low-density amorphous InGaZnO4 (4.75 g/cm³), metal atom (of those within 4 Å) whose 1s level changes most at an O vacancy (charge +2); LAK ΔSCF on r2SCAN geometries (remark: not checked against measurements; a learned potential made the glass; without the cell's charged background, about 0.2 eV higher per unit of positive charge; some sites aren't minima in HSE06; some sites include a lasting rearrangement of the glass); site-averaged In 3d CLS (12 In sites, site BE minus mean In BE in the defect-free film): 0.65 eV; min. ΔBE(In 3d) (12 In sites, vs. mean In BE of the defect-free film): 0.02 eV; ΔBE(In 3d) relative to the In mean in the defect-free film (max of 12 In sites): 1.13 eV; site-averaged In 3d CLS in 4-fold oxygen coordination (9 sites, site BE minus mean In BE in the defect-free film): 0.63 eV; site-averaged In 3d CLS in 5-fold oxygen coordination (3 sites, site BE minus mean In BE in the defect-free film): 0.71 eV